Simulation summary

Hf₃ZrO₈ (space group I4̄2m), small electron polaron; r²SCAN; trapping energy 0.68 eV; level below conduction band 1.75 eV; distortion energy 1.07 eV; hopping barrier 0.28 eV
Ba₂Ir₂Ga₂B (space group C2/m), (201̄)-oriented surface, Ga-terminated, with Ir beneath; r²SCAN; tensile surface stress averaged over directions 0.5 N/m
NiCu₃ (space group R3̄m), (101̄1)-oriented surface, terminated by half a layer of Cu, with Cu and Ni beneath; r²SCAN; work function 4.66 eV
RbPt2S3 (space group R-3m), O on S's site; r2SCAN with HSE06 band edges; transition level above valence band (0/-1) 2.13 eV; transition level below conduction band (0/-1) 0.04 eV
Pt0.762Ir0.238S2 (space group P-3m1), random alloy; r2SCAN+rVV10; energy of formation -0.43 eV/atom
AuCl (space group I41/amd), O on Cl's site; DD-RSH-CAM; transition level above valence band (0/-1) 1.82 eV; transition level below conduction band (0/-1) 1.21 eV
MnFe₄Si₃ (space group Amm2), (100)-oriented surface, terminated by half a layer of Fe, with Mn₂FeSi₃ beneath and, on the other side, terminated by half a layer of Fe, with Fe₃Si₃ beneath; r²SCAN; mean surface energy 1.84 J/m²; mean tensile surface stress averaged over directions 1.7 N/m
BaBiSbO₆ (space group P3̄1c), neodymium on the bismuth site, in equilibrium with the host's decomposition products; r2SCAN with HSE06 band edges; formation energy with Fermi level at valence band top (charge +2) 2.01 eV; formation energy with Fermi level at valence band top (charge 0) 3.92 eV; formation energy with Fermi level at valence band top (charge -1) 5.50 eV; formation energy with Fermi level at valence band top (charge -2) 7.87 eV
pirquitasite (Ag₂ZnSnS₄) (space group I4̄), strontium on the silver site, Wyckoff position 2c at (0, 0.5, 0.25), growth conditions giving the defect its lowest formation energy; r2SCAN with HSE06 band edges; formation energy with Fermi level at valence band top (charge +1) 0.05 eV; formation energy with Fermi level at valence band top (charge 0) 1.66 eV
BaCuScTe3 (space group Cmcm), (130) surface, ending in Cu over Ba, from the bulk band edges; HSE06; ionization energy 4.10 eV
NbIrSi (space group Pnma), (100) surface, ending in Nb over Ir; r²SCAN; work function 3.28 eV
InAs, interstitial magnesium, under the most favorable growth conditions for the defect; r2SCAN+rVV10 with HSE06 band edges (remark: further charges may be stable); formation energy with Fermi level at valence band top (charge +2) -0.04 eV; formation energy with Fermi level at valence band top (charge +1) 0.37 eV; formation energy with Fermi level at valence band top (charge 0) 0.80 eV
alpha-quartz SiO2 (space group P3221), vacancy of Si next to interstitial H; HSE06 (remark: v_Si–H_i(-3) may not be converged; v_Si(-4) may not be converged); binding energy (positive if they attract) (Fermi level at the conduction band's bottom) 1.20 eV
Y3CuGeS7 (space group P63), Ge vacancy; r2SCAN with HSE06 band edges (remark: further charges may be stable); unpaired electrons (charge +2) 0.00; unpaired electrons (charge +1) 1; unpaired electrons (charge 0) 0.00; unpaired electrons (charge -2) 0.00; unpaired electrons (charge -4) 0.00
NbO (space group Pm3̄m), Si in dilute solid solution; r²SCAN (remark: it replaces Nb); heat of solution at saturation 3.70 eV; change of volume 0.0 Å³ per solute atom
α-Al2O3 (space group R-3c), C on Al's site next to Zr on Al's site; HSE06 (remark: C_Al–Zr_Al(-4) has rearranged away from the named sites; the host may rearrange around C_Al–Zr_Al(-4); the host may rearrange around C_Al(-3)); binding energy (positive if they attract) (C_Al(-3) + Zr_Al(-1) → C_Al–Zr_Al(-4)) 4.13 eV
polar orthorhombic HfO₂, helium interstitial migration, neutral charge state; r²SCAN; migration barrier (along [0 0 1]) 1.42 eV; upper bound on the migration barrier (within the (0 1 0) plane) 1.47 eV; upper bound on the migration barrier (in all three dimensions) 1.87 eV
MgCdSn2As4 (space group I-4), (110) surface, ending in CdSnAs2 over MgSnAs2, from the bulk band edges; r2SCAN+rVV10; electron affinity 4.76 eV
CuZn₂AlTe₄ (space group I4̄2m); r2SCAN+rVV10; energy above hull 0.0 meV/atom; cohesive energy 3.12 eV/atom; density 5.51 g/cm³; formation energy with spin-orbit coupling -0.456 eV/atom
Sr₂Zr₃O₈ (space group C2/m), vacant strontium site; r2SCAN with HSE06 band edges; emission width at 300 K (electron capture at charge -1) 0.76 eV
Sc₂V₃O₈ (space group P1̄), (001)-oriented surface, Sc-terminated, with 2 O beneath; r2SCAN+U; outer atoms move out from slab middle (Sc) -0.49 Å
Ti(Te₀.₂₃₈Se₀.₇₆₂)₂ (space group P3̄m1), randomly mixed alloy; r2SCAN+rVV10; volume 23.5 Å³/atom
CuAuSn (space group I4/mmm), neutral vacant gold site, in the gold-rich limit; r²SCAN (remark: ends as Cu on Au's site beside a vacancy of Cu); unrelaxed formation energy 1.16 eV; change of net moment 0.0 μB
Ag₅BiO₄ (space group P2₁/c), (001)-oriented surface, Ag-terminated, with O beneath, from the bulk band edges; r²SCAN; electron affinity 3.31 eV
HfGe₂F₈ (space group C2/m), (201)-oriented surface, Ge-terminated, with 2 F and F beneath, from the bulk band edges; r2SCAN+rVV10; ionization energy 7.36 eV
YSeF (space group P21/m), interstitial Y; DD-RSH-CAM; transition level above valence band (+3/+2) 1.99 eV; transition level below conduction band (+3/+2) 1.72 eV; transition level above valence band (+2/+1) 2.69 eV; transition level below conduction band (+2/+1) 1.02 eV; transition level above valence band (+1/0) 3.20 eV; transition level below conduction band (+1/0) 0.51 eV
Zn₀.₇₅Cu₀.₂₅O (space group P6₃mc), randomly mixed alloy; HSE06; computed band gap 1.92 eV
Pt0.952Hf0.048Se2 (space group P-3m1), random alloy; r2SCAN+rVV10; energy of formation -0.48 eV/atom
brannerite-type MgV₂O₆, interstitial magnesium; r2SCAN with HSE06 band edges (remark: further charges may be stable); emission width at 300 K (hole capture at charge +1) 0.49 eV
KCeSiS₄ (space group P2₁/m), (011)-oriented surface, KS-terminated, with S beneath, from the bulk band edges; r2SCAN+rVV10; electron affinity 3.22 eV
BaLa₂ZnS₅ (space group I4/mcm), aluminum on the zinc site, under the most favorable growth conditions for the defect; r2SCAN with HSE06 band edges; formation energy with Fermi level at valence band top (charge +1) -1.96 eV; formation energy with Fermi level at valence band top (charge 0) 0.36 eV
Sc₆FeSb₂ (space group P6̄2m), (112̄0)-oriented surface, terminated by 2 Sc, with FeSb₂ beneath; r²SCAN; work function 3.32 eV